Computed values

Calculations on Mg2TlAlCl8 (space group Cmmm) (at 1.5 GPa) with PBE+D3 (remark: doubtful) yield a hole effective mass (harmonic mean over directions) of 0.603 m_e.
Calculations on ordered Sn0.5Ge0.5O2 (space group C2/m) (lattice parameters set to SnSiO4 values) with PBE (remark: doubtful) yield a hole effective mass (harmonic mean over directions) of 2.642 m_e.
Calculations on O13Pb4Sb2Zr2 (space group Imm2) with PBEsol yield a hole effective mass (harmonic mean over directions) of 0.888 m_e.
With r2SCAN, we obtain for LiBiV4O12 (space group P-1) (at 10 GPa) a hole effective mass (harmonic mean over directions) of 0.817 m_e.
With PBEsol, we obtain for GaInLi2O4 (space group C2/m) (remark: doubtful) a hole effective mass (harmonic mean over directions) of 1.251 m_e.
With AM05, we obtain for Cs2NbO6Ta (space group P4/mmm) (remark: doubtful) a hole effective mass (harmonic mean over directions) of 0.577 m_e.
Calculations on HfO6Pb2Sn (space group I4mm) (pressure: 2 GPa) with mBJ yield a hole effective mass (harmonic mean over directions) of 0.775 m_e.
Calculations on AlB3P4 (space group P-43m) with LDA yield a hole effective mass (harmonic mean over directions) of 0.296 m_e.
Calculations on HfZrGe2O8 (space group I-4m2) with LDA yield a hole effective mass (harmonic mean over directions) of 2.337 m_e.
With GLLB-SC, we obtain for wurtzite aluminum nitride a hole effective mass (harmonic mean over directions) of 0.758 m_e.
Calculations on Cs2Te3 (space group Cmc2_1) (+0.75% [100]/[010] shear strain) with r2SCAN yield a hole effective mass (harmonic mean over directions) of 1.280 m_e, a strain energy of 0.059 meV atom⁻¹ and a shearing stress (τ) of 0.054 GPa.
Calculations on Ag5PS4I2 (space group Amm2) with revPBE+D3(BJ) (remark: doubtful) yield a hole effective mass (harmonic mean over directions) of 0.911 m_e.
Calculations on KTaS3 (space group R3m) with TPSS yield a hole effective mass (harmonic mean over directions) of 0.677 m_e.
Calculations on GeS3SeSn (space group P1) (under biaxial strain of +3% in the (001) plane, other dimensions fixed) with LDA (remark: doubtful) yield a hole effective mass (harmonic mean over directions) of 0.779 m_e.
Calculations on hafnium germanate (space group P2/c) with PBE (remark: doubtful) yield a hole effective mass (harmonic mean over directions) of 1.736 m_e.
Calculations on As2FeGaO6 (space group R3) with PBE+U yield a hole effective mass (harmonic mean over directions) of 1.522 m_e and a maximum local spin moment of 4.163 μ_B.